[r2SCAN+rVV10] tetragonal (P42/nmc) ZrO2 with Sc on 6.25% of the cation sites and Cl on 3.12% of the anion sites, stress-free, one quasi-random Zr30Sc2O62Cl2 cell (remark: the tetragonal cell is distorted, and is tetragonal only on average): mean Born effective charge of Sc = 3.95 e, mean Born effective charge of Zr = 5.39 e, mean Born effective charge of O = -2.70 e, mean Born effective charge of Cl = -1.20 e